Computed values

compound; symmetry; theory; V/N [Å3/atom]
Cd2InAsS2; Pmn21; HSE; 26.5
trigonal AsBaLiSe3; P-3, #147; r²SCAN+D3; 26.6